Computed values

At the r2SCAN level, TaNb3Ru4(110) (P4/mmm) (6.4 Å slab) shows a specific surface energy of 2.47 J m⁻².

According to PET-OMat-S (machine-learned potential), MnFe2B(100) (I-4) (8.3 Å slab) has a specific surface energy of 2.78 J m⁻².

According to LDA, InSn2Te3(11-20) (P-3m1) (6.6 Å slab) (remark: doubtful: it includes the strain energy of another functional's geometry) has a specific surface energy of 0.47 J m⁻².

At the PBEsol level, orthorhombic RuB2(100) (7.1 Å slab) shows a specific surface energy of 2.95 J m⁻².